Calculations on the (102) surface of NdZnAsO (space group P4/nmm) with r²SCAN yield a surface energy of 0.73 J/m2.
With r2SCAN+rVV10, we obtain for monoclinic Tl2Cu2ZrS4 (space group #12) a largest acousto-optic figure of merit for longitudinal sound of 415.70 10⁻¹⁵ s³/kg, a largest Brillouin figure n⁷p²/ρv of 10207.5 10⁻⁹ m² s/kg, a change of the mean refractive index with pressure of 35.45 10⁻³ per GPa and a largest stress-optic coefficient of 71.07 per TPa.
Calculations on orthorhombic sodium germanate (space group #36) with HSE yield a computed band gap of 4.90 eV.
Calculations on monoclinic MgMnF5 (space group #15) with r2SCAN+U yield a lowest optical vibration at Γ of -64 cm⁻¹.
Calculations on the (10-14) facet of rhombohedral Sc2SiS (space group #166) with r²SCAN yield a surface energy of 0.77 J/m2.
With Boltzmann equation in r2SCAN, with Mg's mass set to 200.6, we obtain for monoclinic MgBe2Te3 (space group #9) (temperature: 300, mass of: Mg, mass: 200.6) a mean lattice thermal conductivity at 300 K by the Boltzmann equation in r2SCAN, with one element's mass changed of 6.24 W/(m K), a lattice thermal conductivity in its best direction at 300 K by the Boltzmann equation in r2SCAN, with one element's mass changed of 6.47 W/(m K), a lattice thermal conductivity in its worst direction at 300 K by the Boltzmann equation in r2SCAN, with one element's mass changed of 5.97 W/(m K), a ratio of the best direction's lattice thermal conductivity to the worst's at 300 K by the Boltzmann equation in r2SCAN, with one element's mass changed of 1.09, a mean lattice thermal conductivity with one isotope of each element at 300 K by the Boltzmann equation in r2SCAN, with one element's mass changed of 6.55 W/(m K) and a mean width of the phonons, as a share of their frequency, at 300 K by the Boltzmann equation in r2SCAN, with one element's mass changed of 0.75 %.
Calculations on orthorhombic Nd3NSe3 (space group #62) with HSE (remark: 4f levels left out) yield a computed least direct gap of 1.79 eV and a computed band gap with spin-orbit coupling of 1.72 eV.
Calculations on AgCrF4 (space group P21/c) with r²SCAN yield a largest atomic moment of 2.36 μB, a magnetisation of 0.00 T and a lead of parallel spins over the best other order of -1 meV per magnetic atom.
Calculations on tetragonal ordered Cd0.8Zn0.2Se (space group #82) with r²SCAN yield a net magnetic moment of 0.00 μB/atom.
With r²SCAN, we obtain for the (210) facet of orthorhombic strontium digermanide (space group #62) a surface energy of 0.51 J/m2.
With r2SCAN+rVV10, we obtain for monoclinic CaBi2O4 (space group #12) a lattice thermal conductivity along a at 300 K by the Boltzmann equation in r2SCAN of 2.80 W/(m K), a lattice thermal conductivity along b at 300 K by the Boltzmann equation in r2SCAN of 6.35 W/(m K), a lattice thermal conductivity along c at 300 K by the Boltzmann equation in r2SCAN of 3.21 W/(m K), a free path beyond which half of the heat is carried at 300 K by the Boltzmann equation in r2SCAN of 14.4 nm, a mean lattice thermal conductivity with one isotope of each element at 300 K by the Boltzmann equation in r2SCAN of 4.10 W/(m K) and a share of the heat-carrying phonons' scattering that is by four-phonon collisions at 300 K by the Boltzmann equation in r2SCAN of 10.9 %.
Calculations on trigonal GeSb4Se7 (space group #164) with vdW-DF-cx yield a volume of 25.7 Å³/atom.
Calculations on tetragonal RbMg4Bi3 (space group #123) with r²SCAN yield a shear modulus of 12 GPa and a Young's modulus of 31 GPa.
Calculations on triclinic KBiCu2S3 (space group #2) with r2SCAN+rVV10 yield a net magnetic moment of 0.00 μB/atom.
Calculations on tetragonal Ba2Ti2O5 (space group #123) with r2SCAN, for the best-conducting or the mean polarisation (remark: above a zero of ε1 at 0.52 eV that is too damped to count) yield an energy of the lowest plasmon for the best-conducting or the mean polarisation of 12.37 eV.
Calculations on Mn7F16 (space group R-3) with HSE yield a computed least direct gap of 1.47 eV.
Calculations on rhombohedral LiCr(CO3)2 (space group #148) with r2SCAN+U yield a free path beyond which half of the heat is carried at 300 K by the Boltzmann equation in r2SCAN+U of 23.5 nm and a share of the heat-carrying phonons' scattering that is by four-phonon collisions at 300 K by the Boltzmann equation in r2SCAN+U of 13.5 %.
Calculations on the (110) facet of cubic Sc2PdAl (space group #225) with r²SCAN yield a work function of 3.87 eV.
With G0W0@r2SCAN, we obtain for arsenopyrite-type rhodium diphosphide (start: r²SCAN) a least direct gap by G0W0 from r2SCAN of 1.25 eV and an excess of the least direct gap over the band gap by G0W0 from r2SCAN of 0.39 eV.
With HSE, we obtain for In2MoO6 (space group P42/mnm) a computed band gap of 2.33 eV.
Calculations on rhombohedral Ge5Te6 (space group #166) with r2SCAN+D4 yield a density of 6.17 g/cm³, an energy above competing phases of 29 meV/atom and a states at Fermi level of 0.53 per eV per atom.
With r2SCAN+rVV10, we obtain for monoclinic Li4(OH)3Cl (space group #11) a bulk modulus of 27 GPa.
Calculations on tetragonal Mg2CdZnS4 (space group #121) with PBEsol, with HSE06's band energies yield an acoustic phonons' share of the electrons' resistance, to the nearest 5% of 5 %, a momentum relaxation time of electrons of 37 fs, an electron mobility from full matrix elements, along the best axis of 280 cm²/(V s), a size of the Seebeck coefficient with 10¹⁸ electrons per cm³, by that model of 260 μV/K, an electrons' density-of-states mass on HSE06's bands of 0.23 mₑ and an electron mobility in the basal plane, where the crystal is tetragonal, trigonal or hexagonal of 280 cm²/(V s).
With r²SCAN, we obtain for tetragonal Ca2Pt7InP3 (space group #119) a phonon-limited resistivity at 300 K along the best direction in r2SCAN of 52.44 μΩ cm.
Calculations on monoclinic gadolinium tantalate (space group #13) with HSE yield a free path beyond which half of the heat is carried at 300 K by the Boltzmann equation in HSE06 of 25.7 nm and a share of the heat-carrying phonons' scattering that is by four-phonon collisions at 300 K by the Boltzmann equation in HSE06 of 4.8 %.
Calculations on pyrite-type magnesium ditelluride with r2SCAN+rVV10 yield a computed band gap of 1.32 eV.
Calculations on ZnAlON (space group Pca21) with HSEsol yield a computed least direct gap of 3.69 eV, a density of 4.70 g/cm³ and an energy above competing phases of 6 meV/atom.
Calculations on tetragonal Pt5AlP (space group #123) with r²SCAN yield a net magnetic moment of 0.00 μB/atom.
Calculations on Ag2GeO3 (space group P212121) with G0W0@r2SCAN, with spin-orbit coupling where it matters, averaged at 300 K, over all directions yield a mean electron mass by G0W0 of 0.391 mₑ.
Calculations on Ti3NbC4 (space group R-3m) with r²SCAN yield a formation energy of -0.91 eV/atom.
In the lab, AgAlS2 (I-42d) shows a band gap of 3.13 eV (chalcopyrite). With DD-r2SCANH with spin-orbit coupling, we obtain for chalcopyrite AgAlS2 (space group I-42d) a computed band gap of 3.80 eV.
With r2SCAN+rVV10, we obtain for orthorhombic Zr2Ga3 (space group #43) a width of the hyperbolic range of photon energy of 0.00 eV, a chroma C* of 4, a lightness L* of 76, a redness a* of 1, a yellowness b* of 4 and a least plasma energy over polarisations of 2.63 eV.